Compound & Space group & System & Method & Remark & Result \\
\hline
Ge2AsTe6 & C2/c, No. 15 & point defect S_i & r²SCAN+rVV10 & with one Te atom pushed out of its site & volume change on inserting one S atom 46.8 Å³ \\
trinickel boride (Ni3B) & Pnma, No. 62 & point defect S_i & r²SCAN & with one B atom pushed out of its site & volume change on inserting one S atom 14.6 Å³ \\
ZrTa2C & Cmmm, No. 65 & point defect S_i & r²SCAN & with one C atom pushed out of its site & volume change on inserting one S atom 16.6 Å³ \\
Zr4MoC5 & R-3m & interstitial S & r²SCAN & with one C atom pushed out of its site & volume change on inserting one S atom 29.1 Å³ \\
Sc3In2Te6 & C2/m & interstitial S & r²SCAN+rVV10 & - & volume change on inserting one S atom 38.4 Å³; Δμ_tot of the cell upon incorporation of a single S atom 0.00 μB \\
Ti3GaC & Cmcm & interstitial S & r²SCAN & with one C atom pushed out of its site & volume change on inserting one S atom 15.9 Å³ \\
MgCu5 & R32, No. 155 & point defect S_i & r²SCAN & - & volume change on inserting one S atom 25.5 Å³; Δμ_tot of the cell upon incorporation of a single S atom 0.00 μB \\
Y5ZrN6 & C2/m, No. 12 & point defect S_i & r²SCAN & with one N atom pushed out of its site & volume change on inserting one S atom 22.3 Å³ \\
TiPt6Ga & P4/mmm & interstitial S & r²SCAN & - & volume change on inserting one S atom 22.9 Å³; Δμ_tot of the cell upon incorporation of a single S atom 0.00 μB \\
Zr3Zn2O & P4132, No. 213 & point defect S_i & r²SCAN & - & volume change on inserting one S atom 18.8 Å³; Δμ_tot of the cell upon incorporation of a single S atom -4.66 μB \\
Ti3ZnN & Cmcm & interstitial S & r²SCAN & with one N atom pushed out of its site & volume change on inserting one S atom 18.9 Å³ \\
Mg2C3 & C2/m & interstitial S & r²SCAN & - & volume change on inserting one S atom 31.5 Å³; Δμ_tot of the cell upon incorporation of a single S atom 0.00 μB \\